[mBEEF] TiMo2NbTe7Se (space group Pm) (remark: doubtful: it includes the strain energy of another functional's geometry): energy of mixing from TiMo2NbSe8 and TiMo2NbTe8 in the Pmm2 structure = 9.383 meV/atom